| Compound | Space group | Case | Theory | Remark | Result |
|---|---|---|---|---|---|
| MoSeTe | P-3m1 | sheet, 3 layers | rSCAN | doubtful | ionisation energy 4.38 eV |
| Ge2 O8 Si1 Sn1 | P2 | - | PBEsol | - | theoretical E_g 2.16 eV |
| Pb2 S1 Se1 | R3̄m | neutral V_Se defect, 28-atom supercell, elemental reference states | PBE | - | formation energy 2.20 eV |
| Al₂O₃ (aluminum(III) oxide) | - | slab cut parallel to the (0001) plane, around 9 angstroms thick, outermost aluminum swapped out for scandium | PBE | - | ionisation energy 2.84 eV |
| C2 K1 La1 O6 | Pmn2₁ | - | PBE+D3(BJ) | doubtful: it includes the strain energy of another functional's geometry | formation energy per atom -2.18 eV/atom |
| Si3Ge5 | P-43m | - | PBE | - | shear sound speed (polycrystalline) 3.580 km s⁻¹; elastic Debye temperature θ_D 416.3 K |
| (101̄1)-oriented O6 Te1 Y2 surface | R3̄ | 9.8 Å thick film | PBEsol | - | ionisation energy 6.01 eV |
| (100)-oriented As3 Ga5 Sb2 surface | C2 | 9.4 Å thick film | PBE | doubtful | film thickness measured between the outermost atomic centers 8.673 Å |